We ran r2SCAN+U on CuFeO₆Sc₂ (space group Pbam, no. 55) and found that its calculated density is 4.63 g/cm³ and its ΔE vs. competing phases is 67 meV/atom. When FeIr₂Re₃ (space group P6̄m2, no. 187) is calculated with r2SCAN, the energy lowering from the most stable collinear to a spiral spin structure is 0.0 meV per magnetic atom, the spin-spiral rotation angle per unit length is 0 ° per nm and the spin-spiral turn angle between the closest neighbors that turn, measured from collinear alignment is 0.00 °. We ran r2SCAN on CHfNb (space group Pmn2₁, no. 31) and found that its incompressibility is 208 GPa. Experimentally, Ti2O3 (R-3c) has a density of 4.486 g/cm³ (298 K). When titanium sesquioxide (Ti₂O₃) (space group C2/c, no. 15) is calculated with r2SCAN+U, the calculated density is 4.39 g/cm³ and the ΔE vs. competing phases is -39 meV/atom.